Calculations on a substitutional H on an O site in amorphous tin zinc oxide (Sn/Zn = 2/1) (Fermi level at the conduction band minimum, against ½O2 and ½H2) with HISS (remark: a learned potential made the glass; not checked against measurements) yield a standard deviation of the formation energy over sites, charge state +1 of 0.46 eV.